Calculations on non-crystalline HfBaTiOx (Hf:Ba:Ti = 70:18:12) with r2SCAN+rVV10 (remark: a learned potential made the glass; this method failed its lab check; its conductivities tend to be low) yield an AF thermal conductivity at 100 K of 0.353 W/mK, an AF thermal conductivity at 150 K of 0.473 W/mK, an AF thermal conductivity at 200 K of 0.566 W/mK, an AF thermal conductivity at 250 K of 0.633 W/mK, an AF thermal conductivity at 400 K of 0.743 W/mK and an AF thermal conductivity at 500 K of 0.777 W/mK.